According to harmonic transition-state theory on rev-vdW-DF2, the reaction Ru(EtCp)(dmpd)* → Ru(CH3C(CH)CHC(CH2)CH3)(EtCp)* + H* on Ru(10-15) precovered with 1.2 dmpd per nm² (1.69 nm² cell, dmpd: 2,4-dimethylpentadienyl) (remark: this method missed its lab check on clean surfaces' barriers; may be too fast, as any rise to the separated fragments isn't counted) has a log10 of the forward rate coefficient in s⁻¹ at 200 °C of 12.1, a log10 of the forward rate coefficient in s⁻¹ at 300 °C of 12.4, a log10 of the forward rate coefficient in s⁻¹ at 400 °C of 12.6 and a decadic logarithm of the reactive sticking coefficient at 300 °C in the absence of blocking by the layer of 0.0.

According to harmonic transition-state theory on r2SCAN+rVV10//rev-vdW-DF2, Si$_2$Cl$_6$* → 2 SiCl$_3$* over the (111) face of C54-structured TiSi$_2$, Si-terminated and bearing 3.7 N(CH$_3$)$_2$ per nm² (1.36 nm² cell) (remark: the same calculation in rev-vdW-DF2 missed its lab check on clean surfaces' barriers; only an estimate, as no saddle converged; may be too fast, as any rise to the separated fragments isn't counted) has a log10 of the forward rate coefficient in s⁻¹ at 200 °C of -11.0, a log10 of the forward rate coefficient in s⁻¹ at 300 °C of -6.5, a log10 of the forward rate coefficient in s⁻¹ at 400 °C of -3.3 and a decadic logarithm of the reactive sticking coefficient at 300 °C in the absence of blocking by the layer of -19.4.

According to harmonic transition-state theory on RPBE//rev-vdW-DF2, the reaction Co(EtCp)2* → Co(cyclo[C(CHCH3)CHCHCHCH])(EtCp)* + H* on Co/Si-terminated CoSi2(110) has a log10 of the forward rate coefficient in s⁻¹ at 200 °C of -2.8, a log10 of the forward rate coefficient in s⁻¹ at 300 °C of -0.4, a log10 of the forward rate coefficient in s⁻¹ at 400 °C of 1.3, a log10 of the reverse rate constant in s⁻¹ at 300 °C, per site at unit coverages of 13.1 and a log10 of the reaction probability per incident gas molecule at 300 °C of -16.3.

According to harmonic transition-state theory on RPBE//rev-vdW-DF2, TiF$_2$* dissociation into TiF* and F* on Al-terminated Al$_3$Ti(110) with 10.7 preadsorbed C atoms per nm² (1.4 nm² cell) (remark: the surface itself rearranges; the layer rearranges into a lower form than its reference; an adsorbed state may be short-lived; the layer has a lower arrangement that the search missed; the saddle has no imaginary mode on a rigid slab; counts from the reactant's rearranged layer; the top may be too high, as its layer is in a higher form than the reactant's; may include a further rebuilding of the surface; the saddle is mainly another motion than the bond's breaking) has a log10 of the forward rate coefficient in s⁻¹ at 200 °C of 9.2, a log10 of the forward rate coefficient in s⁻¹ at 300 °C of 9.8 and a log10 of the forward rate coefficient in s⁻¹ at 400 °C of 10.3.

At the harmonic transition-state theory on optB88-vdW//rev-vdW-DF2 level, RhO(acac)(ads) → RhO(ads) + acac(ads) on Rh(100) (acac: acetylacetonate) (remark: the same calculation in rev-vdW-DF2 missed its lab check on barriers) shows a log10 of the forward rate coefficient in s⁻¹ at 200 °C of 5.0, a log10 of the forward rate coefficient in s⁻¹ at 300 °C of 6.4, a log10 of the forward rate coefficient in s⁻¹ at 400 °C of 7.3 and a log10 of the reverse rate constant in s⁻¹ at 300 °C, per site at unit coverages of 9.0.

According to harmonic transition-state theory on RPBE//rev-vdW-DF2, the reaction Ir(cyclo[CCH2CH2CHCHCH2CH2CH])(EtCp)* → Ir(EtCp)* + cyclo[CCH2CH2CHCHCH2CH2CH]* on Ir(111) (remark: an adsorbate's ring lies on the surface, and has nearly left its metal; no saddle was found on the path) has a log10 of the forward rate coefficient in s⁻¹ at 200 °C of 1.2, a log10 of the forward rate coefficient in s⁻¹ at 300 °C of 3.6 and a log10 of the forward rate coefficient in s⁻¹ at 400 °C of 5.3.

According to harmonic transition-state theory on optB88-vdW//rev-vdW-DF2, the reaction Al(acac)Cl* → AlCl* + acac* on Al-terminated Ni2Al3(10-11) (acac: acetylacetonate) (remark: the same calculation in rev-vdW-DF2 missed its lab check on barriers; no saddle was found on the path) has a log10 of the forward rate coefficient in s⁻¹ at 200 °C of 2.1, a log10 of the forward rate coefficient in s⁻¹ at 300 °C of 4.3, a log10 of the forward rate coefficient in s⁻¹ at 400 °C of 5.8 and a log10 of the reverse rate constant in s⁻¹ at 300 °C, per site at unit coverages of 5.7.

At the harmonic transition-state theory on r2SCAN+rVV10//rev-vdW-DF2 level, the dissociation of adsorbed CH$_2$OH into adsorbed HCHO and adsorbed H on the Si-terminated (021) surface of ZrSi$_2$ (c < a < b setting) (remark: the same calculation in rev-vdW-DF2 missed its lab check on barriers) shows a log10 of the forward rate coefficient in s⁻¹ at 200 °C of 5.8, a log10 of the forward rate coefficient in s⁻¹ at 300 °C of 7.0, a log10 of the forward rate coefficient in s⁻¹ at 400 °C of 7.9 and a log10 of the reverse rate constant in s⁻¹ at 300 °C, per site at unit coverages of 2.7.

At the harmonic transition-state theory on optB88-vdW//rev-vdW-DF2 level, Si$_2$H$_6$(a) → SiH$_3$SiH$_2$(a) + H(a) on Si-terminated t-MoSi$_2$(112) predosed to a coverage of 4.8 Cl atoms/nm² (1.24 nm² cell) (remark: the same calculation in rev-vdW-DF2 missed its lab check on clean surfaces' barriers; the surface itself rearranges; the layer rearranges into a higher form than its reference, and a lower one may exist; only an estimate, as no saddle converged) shows a log10 of the forward rate coefficient in s⁻¹ at 200 °C of 7.2, a log10 of the forward rate coefficient in s⁻¹ at 300 °C of 8.0, a log10 of the forward rate coefficient in s⁻¹ at 400 °C of 8.5 and a log10 of the reverse rate constant in s⁻¹ at 300 °C, per site at unit coverages of 5.0.

At the harmonic transition-state theory on r2SCAN+rVV10//rev-vdW-DF2 level, the reaction Ru(acac)2(CO)2* → Ru(acac)(CO)2* + acac* on Al-terminated RuAl(100) (acac: acetylacetonate) (remark: the same calculation in rev-vdW-DF2 missed its lab check on barriers; the barrier may be far too high, as the path may not begin at the reactant's lowest pose) shows a log10 of the forward rate coefficient in s⁻¹ at 200 °C of 1.6, a log10 of the forward rate coefficient in s⁻¹ at 300 °C of 3.6 and a log10 of the forward rate coefficient in s⁻¹ at 400 °C of 5.0.

According to harmonic transition-state theory on optB88-vdW//rev-vdW-DF2, the reaction AlHBr* → AlH* + Br* on Al-terminated D023-ZrAl3(110) (remark: the same calculation in rev-vdW-DF2 missed its lab check on barriers) has a log10 of the forward rate coefficient in s⁻¹ at 200 °C of 11.3, a log10 of the forward rate coefficient in s⁻¹ at 300 °C of 11.6, a log10 of the forward rate coefficient in s⁻¹ at 400 °C of 11.8 and a log10 of the reverse rate constant in s⁻¹ at 300 °C, per site at unit coverages of 10.7.

According to harmonic transition-state theory on rev-vdW-DF2, the step Ta(CH$_3$)$_3$Cl$_2$* + Al* → Ta(CH$_3$)$_3$Cl* + AlCl* on Al-terminated Al$_3$Ta(110) at a pre-existing Al coverage of 17.2 per nm² (1.4 nm² cell) (remark: this method missed its lab check on clean surfaces' barriers; a lower path, on which other bonds change too, may exist; may be too fast, as any rise to the separated fragments isn't counted) has a log10(k$_f$/s⁻¹) at 200 °C, per site at unit coverages of 5.6, a log10(k$_f$/s⁻¹) at 300 °C, per site at unit coverages of 6.6 and a log10(k$_f$/s⁻¹) at 400 °C, per site at unit coverages of 7.3.

According to harmonic transition-state theory on rev-vdW-DF2, TaI$_5$* dissociation to TaI$_4$* + I* on the (10$\bar{1}$2) face of Si-terminated TaSi$_2$ carrying 3.9 N(CH$_3$)$_2$ per nm² (1.53 nm² cell) (remark: this method missed its lab check on clean surfaces' barriers; an adsorbed state may be short-lived; it may split as it lands; the surface itself rearranges; may be too fast, as any rise to the separated fragments isn't counted) has a log10 of the forward rate coefficient in s⁻¹ at 200 °C of 7.7, a log10 of the forward rate coefficient in s⁻¹ at 300 °C of 8.5 and a log10 of the forward rate coefficient in s⁻¹ at 400 °C of 9.2.

According to harmonic transition-state theory on r2SCAN+rVV10//rev-vdW-DF2, the HfSi(210) surface reaction HfF$_3$* → HfF$_2$* + F* (Si-terminated slab, cell edges b < c < a) (remark: the same calculation in rev-vdW-DF2 missed its lab check on barriers) has a log10 of the forward rate coefficient in s⁻¹ at 200 °C of -1.8, a log10 of the forward rate coefficient in s⁻¹ at 300 °C of 0.7, a log10 of the forward rate coefficient in s⁻¹ at 400 °C of 2.5 and a log10 of the reverse rate constant in s⁻¹ at 300 °C, per site at unit coverages of 8.4.

At the harmonic transition-state theory on r2SCAN+rVV10//rev-vdW-DF2 level, the reaction SiBr2CH3* → CH3* + SiBr2* on W(110) (remark: the same calculation in rev-vdW-DF2 missed its lab check on barriers; the barrier may be far too high, as the path may not begin at the reactant's lowest pose; only an estimate, as no saddle converged; a reactant or product has no intact minimum; further bonds break past the saddle) shows a log10 of the forward rate coefficient in s⁻¹ at 200 °C of -7.1, a log10 of the forward rate coefficient in s⁻¹ at 300 °C of -3.5 and a log10 of the forward rate coefficient in s⁻¹ at 400 °C of -1.1.

At the harmonic transition-state theory on RPBE//rev-vdW-DF2 level, the reaction HI* → H* + I* on Mo(110) precovered with 6.2 Br per nm² (1.12 nm² cell) (remark: the saddle is mainly another motion than the bond's breaking; the reactant is unbound in this method, so this means little) shows a log10 of the forward rate coefficient in s⁻¹ at 200 °C of 12.3, a log10 of the forward rate coefficient in s⁻¹ at 300 °C of 12.5 and a log10 of the forward rate coefficient in s⁻¹ at 400 °C of 12.6.